Simulation summary

vdW-DF-C09 gives a Zr-for-Nb substitution (Zr$_\text{Nb}$) (site 3 of 3) in PtRu$_6$Nb$_5$ in C2/m (1-in-10 replacement) (remark: doubtful: it includes the strain energy of another functional's geometry) a substitution energy of -0.77 eV.
MACE-MPA-0 (machine-learned potential) gives Ir substituting for Y in YB6 in Pm-3m (1 in 4) a substitution energy of 5.09 eV.
HSE06 hybrid DFT predicts that a Gd-for-Th substitution (Gd$_\text{Th}$) in Rh$_4$ThB$_4$ in P4$_2$/nmc (1-in-4 replacement) has a substitution energy of 0.36 eV.
r2SCAN+rVV10 predicts that Si substituting for Al (site 3 of 6) in RuCu3Al6 in P3m1 (1 in 24) (remark: doubtful: it includes the strain energy of another functional's geometry) has a substitution energy of 0.29 eV.